With DFT-r2SCAN, we obtain for Mg11Pd4Au9 (space group Cmmm) a density of electronic states at ε_F of 0.30 per eV per atom.

Calculations on FeIr2Cu (space group R-3m) with DFT-r2SCAN yield a magnetization M of 0.0 μ_B/atom.

Calculations on C10H10Cl6N2O2U (space group P-1) with r²SCAN+rVV10 yield an elastic constant C44 of 11.9 GPa, an elastic constant C55 of 2.6 GPa, an elastic constant C66 of 6.6 GPa, an elastic constant C14 of -3.2 GPa, an elastic constant C15 of 0.3 GPa and an elastic constant C16 of 2.0 GPa.

Calculations on ScCo4Ge2 (space group P42/mnm) with DFT-r2SCAN yield a V/N of 13 Å³/atom.

With DFT-r2SCAN, we obtain for V6W5Ge (space group Immm) an ω_p of 3.82 eV, a v_F,rms of 3.54 ×10⁵ m/s, a bulk resistivity × electron mean free path of 13.1 ×10⁻¹⁶ Ω m², a plasma frequency along the direction where it is lowest of 3.49 eV, a max. plasma freq. of 4.14 eV and a product of resistivity and electron mean free path along the most favourable axis of 10.8 ×10⁻¹⁶ Ω m².

With r²SCAN+U, we obtain for Sr3CeTi4O12 (space group Pm) a magnetization M of 0.0 μ_B/atom.

Calculations on Sc2Te3 (space group R-3c) with r²SCAN+rVV10 yield a m*_DOS (electrons) of 3.2 m0, an effective density of states in the conduction band at room temperature of 1.5e+20 cm^-3, a splitting between the lowest and second-lowest conduction bands of 0.00 eV, a hole mass of 0.21 m0, a m_dh* of 0.23 m0 and a valence band effective density of states N_v at room temperature of 2.7e+18 cm^-3.

Calculations on YIrB4 (space group I4/mmm) with DFT-r2SCAN yield a density of electronic states at ε_F of 0.14 per eV per atom.

Calculations on BaGaSiH (space group P3m1) with DFT-HSE06 yield a theoretical direct gap E_g^dir of 1.54 eV and a theoretical E_g^SOC of 0.99 eV.

Calculations on YBiO3 (space group R3c) with r²SCAN shifted to the HSE06 gap yield a static refractive index n(0) of 2.18, a clamped-ion dielectric permittivity ε(∞) of 4.73, a real refractive index (589 nm) of 2.25, a double refraction at long wavelengths of 0.022, a birefringence value (Δn) at λ = 589 nm of 0.028 and an Abbe coefficient of 22.

With r²SCAN+U, we obtain for Sr3NiOs2O9 (space group P-3m1) a Ni-site V_zz of 0.00 ×10²¹ V/m².

With DFT-r2SCAN, we obtain for Ta3AlC (space group Cmcm) a V/N of 15 Å³/atom.